Computed values

CsK2BiF6 in R3 / r²SCAN+D3(BJ)-ATM / volume: 20.9 Å³/atom
Al₉NbTaMo in Fmm2, #42 / MACE-MPA-0 (machine-learned potential) / volume: 15.2 Å³/atom
Hf₂OSe in R3m, #160 / PBEsol / volume: 15.0 Å³/atom
SrCaCdAsSb in Cmc21, +2% uniaxial strain along [100] / MS0 / volume: 29.9 Å³/atom